DFT results

With rev-vdW-DF2, we obtain for CH3N(CH3)CH2CH(O)N(CH3)CH3/Co(0001) a minimum bond length from adsorbed-species nitrogen to surface cobalt of 2.31 Å, a minimum bond length from adsorbed-species oxygen to surface cobalt of 1.98 Å, a max. C-N bond length (adsorbate) of 1.49 Å, a d(C–C) in the adsorbate of 1.53 Å and a C–O bond length in the adsorbate of 1.46 Å.